First-principles data

Calculations on PbNaO2 (P4/mmm) with PBE yield a density of states N(E) averaged over approximately E_F ± 0.2 eV of 0.187 states/eV per atom, an average Fermi velocity of 7.367 10⁵ m/s, an isotropic shear modulus μ (Hill approximation) of 52.83 GPa, a modulus of elasticity (Hill average) of 132.7 GPa, a second-order elastic constant C11 of 150.3 GPa and a second-order elastic constant C12 of 61.99 GPa.
With RPBE, we obtain for fluorite-type PtAl2 (Fm-3m) (+2% biaxial strain in the (001) plane) a density of states N(E) averaged over approximately E_F ± 0.2 eV of 0.409 states/eV per atom, an average Fermi velocity of 9.695 10⁵ m/s, an E_strained − E_unstrained of 6.554 meV per atom and an average of the two in-plane principal stresses (tension taken as positive) of 2.884 GPa.
Calculations on BePbSTe (R3m) with r2SCAN+rVV10 (remark: doubtful) yield a density of states N(E) averaged over approximately E_F ± 0.2 eV of 0.246 states/eV per atom.
Calculations on NbTiSe3Te (P3m1) (-1.5% biaxial strain in the (0001) plane) with rev-vdW-DF2 yield a density of states N(E) averaged over approximately E_F ± 0.2 eV of 0.806 states/eV per atom, an E_strained − E_unstrained of 5.003 meV per atom and an average of the two in-plane principal stresses (tension taken as positive) of -2.395 GPa.
Calculations on L21 MnNi2Si with PBEsol yield a density of states N(E) averaged over approximately E_F ± 0.2 eV of 0.684 states/eV per atom, an average Fermi velocity of 3.907 10⁵ m/s, a spin polarization near E_F of -30.66 %, a largest single-site spin moment (m_max) of 3.215 Bohr magnetons, a direction-averaged Drude plasma frequency of 5.809 eV and a ρ_0λ averaged over transport directions of 7.520 10⁻¹⁶ Ω m².
Calculations on TaNbN2 (P-6m2) with rev-vdW-DF2 yield a density of states N(E) averaged over approximately E_F ± 0.2 eV of 0.186 states/eV per atom and an average Fermi velocity of 4.565 10⁵ m/s.
Calculations on shandite-type Ni3Sn2S2 (R-3m) (+1% (11-20) biaxial strain) with r2SCAN yield a density of states N(E) averaged over approximately E_F ± 0.2 eV of 0.448 states/eV per atom.
With r2SCAN, we obtain for Ge3Sn (P21/m) (+1.6% biaxial strain in the (001) plane) a density of states N(E) averaged over approximately E_F ± 0.2 eV of 0.084 states/eV per atom, an E_strained − E_unstrained of 4.756 meV per atom and an average of the two in-plane principal stresses (tension taken as positive) of 1.986 GPa.
With rev-vdW-DF2, we obtain for B19′ NiTi a density of states N(E) averaged over approximately E_F ± 0.2 eV of 0.670 states/eV per atom and an average Fermi velocity of 2.199 10⁵ m/s.
With WC, we obtain for CoNiSi4 (R-3m) a density of states N(E) averaged over approximately E_F ± 0.2 eV of 0.172 states/eV per atom.
With PBEsol, we obtain for Pb2TiNbO6 (P4/mmm) a density of states N(E) averaged over approximately E_F ± 0.2 eV of 0.254 states/eV per atom and a largest single-site spin moment (m_max) of 0.001 Bohr magnetons.
With rev-vdW-DF2, we obtain for Sb2Ga3N3As2 (R3m) a density of states N(E) averaged over approximately E_F ± 0.2 eV of 0.199 states/eV per atom.
Calculations on Pb3Ge5 (Pm) (in the Sn3Ge5 lattice) with PBE yield a density of states N(E) averaged over approximately E_F ± 0.2 eV of 0.429 states/eV per atom.
With rev-vdW-DF2, we obtain for ReAsF (P-6m2) a density of states N(E) averaged over approximately E_F ± 0.2 eV of 0.749 states/eV per atom.
With PBE, we obtain for Sr2RuSnO6 (C2/m) a density of states N(E) averaged over approximately E_F ± 0.2 eV of 0.501 states/eV per atom, a spin polarization near E_F of -99.88 % and a largest single-site spin moment (m_max) of 1.396 Bohr magnetons.
Calculations on γ′-Ni4N with r2SCAN yield a density of states N(E) averaged over approximately E_F ± 0.2 eV of 1.284 states/eV per atom, a spin polarization near E_F of -66.54 % and a largest single-site spin moment (m_max) of 0.763 Bohr magnetons.